First-principles data

- Cd/AlGaN2 (10-10) Schottky contact: DFT (r2SCAN) areal energy density of the interface 1.53 J m⁻²
- PdPb2/AlGaN2 (0001) Schottky contact: DFT (r2SCAN) areal energy density of the interface 1.50 J m⁻²
- CaGe/AlGaAs2 (001) Schottky contact: DFT (r2SCAN) areal energy density of the interface -0.32 J m⁻²
- YPb3/F-terminated diamond (111) Schottky contact: DFT (r2SCAN) areal energy density of the interface -5.40 J m⁻²
- YRh/AlN (000-1) Schottky contact: DFT (r2SCAN) areal energy density of the interface 1.62 J m⁻²
- Pb on Cd2SeTe(001): DFT (r2SCAN) areal energy density of the interface 0.29 J m⁻²
- RhSi on diamond(110): DFT (r2SCAN) areal energy density of the interface 3.41 J m⁻²
- Mg2Y/ZnTe (001) Schottky contact: DFT (r2SCAN) areal energy density of the interface -0.92 J m⁻²
- NiAl/ZnO (000-1) Schottky contact: DFT (r2SCAN) areal energy density of the interface -1.60 J m⁻²
- LaGe/3C-SiC (001) Schottky contact: DFT (r2SCAN) areal energy density of the interface 1.60 J m⁻²
- YGa/GaN (0001) Schottky contact: DFT (r2SCAN) areal energy density of the interface 0.71 J m⁻²
- V3Si/Ge (110) Schottky contact: DFT (r2SCAN) areal energy density of the interface 0.84 J m⁻²